| Formula | Space group | Case | Functional | Remark | Surface energy per unit area [J/m^2] |
|---|---|---|---|---|---|
| In2GaAlN4 | R3m | (11-20) surface | r2SCAN+rVV10 | - | 1.63 |
| Tl₃CsF₄ (210) | Pm | - | r2SCAN+rVV10 | - | 0.24 |
| RuNb₃ (621) | P4/mmm | - | DFT-r2SCAN | - | 2.69 |
| MgY₂As₂Te (001) | P4/nmm | - | DFT-r2SCAN | - | 0.16 |
| Al₂BaTe₄ (210) | P4/nbm | - | r2SCAN+rVV10 | - | 0.44 |
| Ir₅B₂P (100) | I4/mcm | - | DFT-r2SCAN | perhaps lowered by a distortion | 1.29 |
| LiHg2InTe4 | I-42m | (105) surface | r2SCAN+rVV10 | perhaps lowered by a distortion | 0.37 |
| TlSc₂LaN (103) | P4/mmm | - | DFT-r2SCAN | - | 0.99 |
| double perovskite MgCa₂TeO₆ (101̄) | - | - | DFT-r2SCAN | - | 1.43 |
| LaWN3 | R3c | (01-12) surface | DFT-r2SCAN | may be polar | 1.70 |
| ZnMg₂S₃ (110) | Cmc2₁ | - | DFT-r2SCAN | - | 0.56 |
| InAl3Te6 | P32 | (01-11) surface | r2SCAN+rVV10 | may be polar | 0.54 |
| AlGaN₂ (010) | Pmc2₁ | - | r2SCAN+rVV10 | - | 2.15 |
| TiZrHfSi₄SbSe (001) | Amm2 | - | DFT-r2SCAN | - | 0.17 |
| PtCoP (110) | Pmn2₁ | nonmagnetic calculation | DFT-r2SCAN | - | 1.65 |
| Re₂C (0001) | P6₃/mmc | - | DFT-r2SCAN | - | 3.69 |
| Na₂SeS (101̄0) | P3̄m1 | - | r2SCAN+rVV10 | - | 0.40 |
| MgAl2Se4 | R-3m | (0001) surface | r2SCAN+rVV10 | - | 0.12 |
| Zn₂Ge₃O₈ (010) | C2/c | - | DFT-r2SCAN | - | 1.15 |
| Ba2Sc2O5 | P4/mmm | (102) surface | DFT-r2SCAN | - | 0.64 |
| Cu₂Sc₆O (001) | P2₁/c | - | r2SCAN+rVV10 | - | 1.78 |
| Zn7Ga2 | P-31m | (10-10) surface | DFT-r2SCAN | - | 0.62 |
| Hf₂SiC (213̄0) | P6₃/mmc | - | DFT-r2SCAN | - | 2.14 |
| Zn₃Sr₃Te₂O₁₂ (110) | Ia3̄d | - | r2SCAN+rVV10 | may be polar | 1.39 |
| BeCu₂Pt₆ (0001) | P3̄1m | - | DFT-r2SCAN | - | 1.02 |
| Nb2MoCN2 | Pmm2 | (001) surface | DFT-r2SCAN | - | 2.55 |
| TiSi2As2SeS | Pnma | (100) surface | DFT-r2SCAN | - | 0.04 |
| In₆Pd₇IrMgLi₉ (011) | P2 | - | r2SCAN+rVV10 | - | 1.18 |
| GaMg₂NaTe₄ (001) | C2/m | - | r2SCAN+rVV10 | may be polar | 0.44 |
| Sc2W5B7 | Cmcm | (111) surface | DFT-r2SCAN | - | 2.92 |
| Ti₂Dy₂O₇ (111) | Fd3̄m | - | DFT-r2SCAN | - | 1.27 |
| ScZr2Al | I4/mmm | (116) surface | DFT-r2SCAN | - | 1.72 |